DFT results

With r2SCAN+rVV10, we obtain for Ge2 K1 N3 (Cmc2₁) a formation enthalpy of -0.34 eV/atom.

Calculations on Ge2 La1 Ni1 (Cmcm) with r²SCAN yield a bulk modulus B of 101 GPa.